Calculated properties

YTi (space group Pbcm) was studied in r2SCAN + SOC, where its m_orb(Y) for M ∥ b equals -0.003 Bohr magnetons, its Y orbital moment for magnetization along the c axis equals -0.002 Bohr magnetons and its Ti orbital moment for magnetization along the c axis equals -0.014 Bohr magnetons. Within r2SCAN + SOC, CrPd₆Te₂ (space group I4mm) is found to have a Cr orbital moment for magnetization along the c axis of 0.035 Bohr magnetons and a Cr orbital magnetic moment (spin quantization axis along [1 −1 0]) of 0.017 Bohr magnetons. FeAu2ScO6 (space group C2/c) was studied in r2SCAN + SOC, where its Fe orbital magnetic moment (spin quantization axis along [3 0 −4]) equals 0.028 Bohr magnetons and its m_orb(Fe) for M ∥ b equals 0.027 Bohr magnetons. Within r2SCAN + SOC, MnRh₄AuGa₂ (space group P4/mmm) is found to have a Mn orbital moment for magnetization along the c axis of 0.024 Bohr magnetons, a Rh orbital moment for magnetization along the c axis of 0.007 Bohr magnetons, a μ_orb of Mn (spins ∥ a) of 0.023 Bohr magnetons and a μ_orb of Rh (spins ∥ a) of 0.014 Bohr magnetons. Mn₂Pt₉Sn (space group P4/mmm) was studied in r2SCAN + SOC, where its Mn orbital moment for magnetization along the c axis equals 0.024 Bohr magnetons, its Sn orbital moment for magnetization along the c axis equals -0.004 Bohr magnetons, its Mn orbital magnetic moment (spin quantization axis along [110]) equals 0.025 Bohr magnetons and its Sn orbital magnetic moment (spin quantization axis along [110]) equals 0.000 Bohr magnetons. Within r2SCAN + SOC, Co₃Ni (space group P2₁/m) is found to have a m_orb(Ni) for M ∥ b of 0.040 Bohr magnetons. Within r2SCAN + SOC, MnZrSe₃ (space group C2/m) is found to have an orbital magnetic moment of manganese with spins along [−0.89 −0.22 1] of 0.015 Bohr magnetons and an orbital magnetic moment of manganese with spins along [0.02 1 0.56] of 0.013 Bohr magnetons. Within r2SCAN + SOC, MnRhAl2 (space group P4/mmm) is found to have a Mn orbital moment for magnetization along the c axis of 0.022 Bohr magnetons and a m_orb(Mn) for M ∥ b of 0.023 Bohr magnetons. Within r2SCAN + SOC, CaMn₂C₂ (space group Fddd) is found to have a m_orb(Mn) for M ∥ b of 0.003 Bohr magnetons and a μ_orb of Mn (spins ∥ a) of 0.006 Bohr magnetons. Within r2SCAN + SOC, Sr₂BiFeO₆ (space group Fm-3m) is found to have a Fe orbital moment for magnetization along the c axis of 0.014 Bohr magnetons. Cr2NiIr2 (space group C2/m) was studied in r2SCAN + SOC, where its orbital magnetic moment of chromium with spins along [0.62 0 1] equals 0.042 Bohr magnetons, its orbital magnetic moment of iridium with spins along [0.62 0 1] equals 0.038 Bohr magnetons, its orbital magnetic moment of chromium with spins along [1 0 −0.61] equals 0.046 Bohr magnetons and its orbital magnetic moment of iridium with spins along [1 0 −0.61] equals -0.012 Bohr magnetons. Within r2SCAN + SOC, NbVMn (space group Imma) is found to have an orbital magnetic moment of vanadium with spins along [1 0 −0.06] of -0.023 Bohr magnetons and an orbital magnetic moment of vanadium with spins along [0.12 0 1] of -0.017 Bohr magnetons. WCrRh6 (space group P-6m2) was studied in r2SCAN + SOC, where its Cr orbital moment for magnetization along the c axis equals 0.021 Bohr magnetons and its μ_orb of Cr (spins ∥ a) equals 0.006 Bohr magnetons. Within r2SCAN + SOC, WCoNi₄ (space group C2/m) is found to have a W orbital magnetic moment (spin quantization axis along [4 0 −3]) of -0.034 Bohr magnetons, a Co orbital magnetic moment (spin quantization axis along [4 0 −3]) of 0.092 Bohr magnetons and a m_orb(W) for M ∥ b of -0.031 Bohr magnetons. Within r2SCAN + SOC, FePd14Au (space group Amm2) is found to have a m_orb(Fe) for M ∥ b of 0.076 Bohr magnetons and a Fe orbital moment for magnetization along the c axis of 0.057 Bohr magnetons. Within r2SCAN + SOC, FeNi₅ (space group Cmmm) is found to have a Fe orbital moment for magnetization along the c axis of 0.051 Bohr magnetons and a μ_orb of Fe (spins ∥ a) of 0.052 Bohr magnetons. Fe₂CoPd₃ (space group Cmmm) was studied in r2SCAN + SOC, where its μ_orb of Fe (spins ∥ a) equals 0.065 Bohr magnetons and its m_orb(Fe) for M ∥ b equals 0.062 Bohr magnetons. FeRhSe₄ (space group P2₁/c) was studied in r2SCAN + SOC, where its orbital magnetic moment of iron with spins along [−0.63 0 1] equals 0.081 Bohr magnetons and its m_orb(Fe) for M ∥ b equals 0.070 Bohr magnetons. Within r2SCAN + SOC, FePt3Cu (space group C2/c) is found to have an orbital magnetic moment of iron with spins along [1 0 −0.37] of 0.069 Bohr magnetons, an orbital magnetic moment of copper with spins along [1 0 −0.37] of 0.001 Bohr magnetons, an orbital magnetic moment of iron with spins along [0.59 0 1] of 0.039 Bohr magnetons and an orbital magnetic moment of copper with spins along [0.59 0 1] of -0.006 Bohr magnetons. CrAu₈Zn₂ (space group C2/m) was studied in r2SCAN + SOC, where its Cr orbital magnetic moment (spin quantization axis along [3 0 −4]) equals -0.024 Bohr magnetons and its m_orb(Cr) for M ∥ b equals -0.026 Bohr magnetons. SrCrMnP₂ (space group I-4m2) was studied in r2SCAN + SOC, where its Mn orbital moment for magnetization along the c axis equals 0.011 Bohr magnetons, its μ_orb of Cr (spins ∥ a) equals -0.015 Bohr magnetons and its μ_orb of Mn (spins ∥ a) equals 0.010 Bohr magnetons. TiMnRh₂ (space group P4/mmm) was studied in r2SCAN + SOC, where its Mn orbital moment for magnetization along the c axis equals 0.012 Bohr magnetons, its Rh orbital moment for magnetization along the c axis equals 0.023 Bohr magnetons, its μ_orb of Mn (spins ∥ a) equals 0.015 Bohr magnetons and its μ_orb of Rh (spins ∥ a) equals 0.023 Bohr magnetons. Fe₂Rh₅Al (space group Pbam) was studied in r2SCAN + SOC, where its μ_orb of Fe (spins ∥ a) equals 0.059 Bohr magnetons and its m_orb(Fe) for M ∥ b equals 0.060 Bohr magnetons. MoBr₂Cl (space group Pmmn) was studied in r2SCAN + SOC, where its m_orb(Mo) for M ∥ b equals -0.020 Bohr magnetons and its Mo orbital moment for magnetization along the c axis equals -0.025 Bohr magnetons. TaNb₁₄Fe (space group P4/mmm) was studied in r2SCAN + SOC, where its Fe orbital moment for magnetization along the c axis equals 0.057 Bohr magnetons and its μ_orb of Fe (spins ∥ a) equals 0.059 Bohr magnetons. Zr₂CoN (space group Cmcm) was studied in r2SCAN + SOC, where its orbital magnetic moment of cobalt with spins along [1 −0.05 0] equals 0.047 Bohr magnetons and its Co orbital magnetic moment (spin quantization axis along [210]) equals 0.046 Bohr magnetons. MnReF₆ (space group R-3) was studied in r2SCAN + SOC, where its Re orbital moment for magnetization along the c axis equals -0.193 Bohr magnetons. AuVSe₂ (space group P6₃/mmc) was studied in r2SCAN + SOC, where its orbital magnetic moment of vanadium with spins along [−0.13 0 1] equals 0.005 Bohr magnetons, its orbital magnetic moment of selenium with spins along [−0.13 0 1] equals 0.003 Bohr magnetons, its orbital magnetic moment of vanadium with spins along [1 0 0.01] equals -0.010 Bohr magnetons and its orbital magnetic moment of selenium with spins along [1 0 0.01] equals 0.001 Bohr magnetons. MnInWO₆ (space group P4₂nm) was studied in r2SCAN + SOC, where its μ_orb of Mn (spins ∥ a) equals -0.017 Bohr magnetons. Within r2SCAN + SOC, KMnScS₃ (space group Cmcm) is found to have an orbital magnetic moment of manganese with spins along [0.13 1 0] of 0.007 Bohr magnetons and a Mn orbital moment for magnetization along the c axis of 0.005 Bohr magnetons. Mo₂Fe₃Ni (space group P6₃/mmc) was studied in r2SCAN + SOC, where its Mo orbital moment for magnetization along the c axis equals -0.007 Bohr magnetons, its Fe orbital moment for magnetization along the c axis equals 0.058 Bohr magnetons and its μ_orb of Fe (spins ∥ a) equals 0.054 Bohr magnetons. Within r2SCAN + SOC, TiFeRhPt (space group I-4m2) is found to have a Fe orbital moment for magnetization along the c axis of 0.060 Bohr magnetons, a Rh orbital moment for magnetization along the c axis of 0.013 Bohr magnetons, a μ_orb of Ti (spins ∥ a) of -0.014 Bohr magnetons and a μ_orb of Fe (spins ∥ a) of 0.057 Bohr magnetons.